Simulation summary

Crystal, Space group, System, Theory, Cell volume per atom [Å³ per atom]
VAgSi2, "P4/mmm, no. 123", -, PBEsol, 14.3
Ca6ZrSe8, "Fm-3m, no. 225", under biaxial strain of -1.5% in the (001) plane, r2SCAN, 26.6